DD-PBE0 on HSE06 geometries predicts that a defect pair of carbon on the oxygen site and tantalum on the hafnium site in monoclinic HfO2 (charge -2, spin 1/2, on the O site with 4 Hf at a mean 2.20 Å, about C1 symmetry, nucleus: Hf with 6 O at 2.08 to 2.30 Å and 1 C at 2.15 Å, 3.9 Å from the atom with the most spin) has a spin density integrated over the atom's Voronoi cell of 0.032 electrons.
r2SCAN on HSE06 geometries predicts that a defect pair of boron on the silicon site and fluorine on the carbon site in 4H-SiC (4H polytype, charge +1, spin 1/2, on the hexagonal site of Si and the quasi-cubic site of C, about C1 symmetry, nucleus: Si with 3 C at 1.84 to 1.85 Å, with the most spin) (remark: this charge is never the stable one) has a spin density integrated over the atom's Voronoi cell of 0.419 electrons.